| Crystal | Symmetry | Case | Method | Result | observed |
|---|---|---|---|---|---|
| ordered Na0.75Li0.25H | Pm-3m | - | HSE06@PBE | computed electronic band gap 4.57 eV | - |
| Au2AgZn | P4/mmm | at 12 GPa | HSE06 | mean atomic volume 15.4 Å^3/atom | - |
| Ca3LaFe4C4 | I4mm | - | PET-OMat-S (machine-learned potential) | K_0 58 GPa | - |
| Ti2Se3 | R-3c | -0.5% biaxial strain in the (0001) plane | PBEsol | lowest q = 0 optical phonon frequency ν_opt (minus sign if imaginary) 85.73 cm^-1 | - |
| Cu2GeS2Te | Imm2 | - | r2SCAN | distance from Te to its farthest first-shell neighbor 2.624 angstrom | - |
| tetragonal lead(II) oxide | - | +3% biaxial strain in the (110) plane | GLLB-SC | computed electronic band gap 2.93 eV | unstrained PbO (α-PbO litharge, tetragonal, P4/nmm): band gap = 1.92 eV |
| Cu2Te2S | C2/m | +3% biaxial strain in the (001) plane | r²SCAN+SOC | mean atomic volume 23.0 Å^3/atom | - |
| ZnTiF6 | Fm-3m | - | PET-MAD-S 1.6 (machine-learned potential) | lowest q = 0 optical phonon frequency ν_opt (minus sign if imaginary) -38.19 cm^-1 | - |
| LiSc2NbO6 | R3 | - | PBEsol | total (electronic + ionic) dielectric constant 21.0 | - |
| Sn2Cd3S2Te3 | C2/m | on the lattice of Sn2Ge3S2Te3 | PET-MAD-S 1.6 (machine-learned potential) | lowest q = 0 optical phonon frequency ν_opt (minus sign if imaginary) -53.13 cm^-1 | - |
| RbScZnBrCl5 | P1 | - | PBEsol | ΔH_f -1.79 eV/atom | - |
| BeGaB | F-43m | - | vdW-DF2 | computed electronic band gap 0.00 eV | - |